crystal	symmetry	system	theory	remark	highest zone-center phonon frequency [cm-1]
stannite Cu2HgGeS4	I-42m	-2.25% uniaxial strain along [110]	MACE-MPA-0 (machine-learned potential)	without LO-TO splitting	332
IrCoGeSi	Pmn2_1	-	PET-OMat-S (machine-learned potential)	doubtful: it relaxed to a cell whose proportions differ from the given one's by over 8%; without LO-TO splitting	432
YCuS2	P3m1	-	PET-OMAD-S (machine-learned potential)	without LO-TO splitting	343
In3Al4P4As3	R3m	at 2 GPa	PET-OMat-S (machine-learned potential)	without LO-TO splitting	447
TaAlPt4	F-43m	-	r²SCAN	without LO-TO splitting	304
LiAgPb2I6	R3	at 6 GPa	GGA-PBEsol	without LO-TO splitting	319
germanium(IV) selenide (GeSe2)	R-3m	on the lattice of HfSe2	r2SCAN+D3(BJ)	without LO-TO splitting	276
In2PbBr6	R3	-	HSE06+D3	without LO-TO splitting	230
Sc3HfSn2C2	P3m1	-	SevenNet-l3i5 (machine-learned potential)	without LO-TO splitting	479
CaCuIn5	P4/mmm	-	GGA-PBEsol	without LO-TO splitting	193
Si2CSn	Fmm2	+3% biaxial strain in the (010) plane	PET-OMAD-S (machine-learned potential)	without LO-TO splitting	655
Ba3CaN2O	P4/mmm	-	HSE	without LO-TO splitting	440
TaTiNb4Si4	P4/m	+0.5% biaxial strain in the (001) plane	HSE	without LO-TO splitting	486
BaCaAs2	P-6m2	-2% uniaxial strain along [1-100]	PET-OMat-S+D3(BJ) (machine-learned potential)	without LO-TO splitting	205
InSiTe3	P-31m	+2.4% biaxial strain in the (0001) plane	HSE06+D3	without LO-TO splitting	499
CdHgZn2Se4	P-42m	+4.5% shear strain between [110] and [001]	Stillinger-Weber (force field)	without LO-TO splitting	313
BaCu2S2	I4_1/amd	-1% biaxial strain in the (001) plane	GGA-PBEsol	without LO-TO splitting	401
InGa6P7	R3m	-	r²SCAN	without LO-TO splitting	392
La4Pd3O8	I4/mmm	+1.6% biaxial strain in the (001) plane, other dimensions held	MACE-MPA-0 (machine-learned potential)	without LO-TO splitting	493
MgAu3B	Pm-3m	-	GGA-PBEsol	without LO-TO splitting	473
BaSrTe2O8	R-3	-	GGA-PBEsol	without LO-TO splitting	788
CsKLuInCl6	R3	-	PET-MAD-S 1.6 (machine-learned potential)	without LO-TO splitting	261
seleninyl difluoride (SeOF2)	P2_1/m	at 1 GPa	PBEsol+D3	doubtful: it relaxed to a cell whose proportions differ from the given one's by over 8%; without LO-TO splitting	930
InGaAl2P2Sb2	P2	+2.4% biaxial strain in the (001) plane, other dimensions held	GGA-PBEsol	without LO-TO splitting	351
Rb5NaSOTe	P4mm	-	r²SCAN	without LO-TO splitting	427
ZnAl2SnO6	P-3m1	+1.6% biaxial strain in the (0001) plane	rev-vdW-DF2	without LO-TO splitting	841
HfNbSi2C4	P3m1	-2.25% biaxial strain in the (0001) plane	GGA-PBEsol	without LO-TO splitting	817
BaSrAl4S4Se4	C222	at 4 GPa	r²SCAN	without LO-TO splitting	507
LaLuAg2Cu2Zn6	Imm2	+1.6% biaxial strain in the (010) plane, other dimensions held	GGA-PBEsol	without LO-TO splitting	228
ZrCl4	I-42m	at 2 GPa	HSE06+D3	without LO-TO splitting	416
AgIn2	Fm-3m	-	PET-OMAD-S (machine-learned potential)	without LO-TO splitting	127
MnFe2Ni	P4/mmm	at 2.5 GPa	r²SCAN	without LO-TO splitting	315